compound & case & functional & remark & net growth per cycle (GPC) of Ru at 200 °C [atoms/nm²] \\
\hline
thermal ALD of Ru on Ru(0001) from Ru(tmm)(CO)3, then H2O & doses: 10 Pa for 2 s then 100 Pa for 10 s, with 5 s purges, tmm: trimethylenemethane & a mean-field microkinetic model on r2SCAN+rVV10//rev-vdW-DF2 (worse than guessing on published processes) & this model missed its lab check; the model has no sink for the precursor's carbon, so any that stays limits growth; no growth of Ru, with solid C favoured; that may be false, as this functional puts deposition too far uphill & 0.00 \\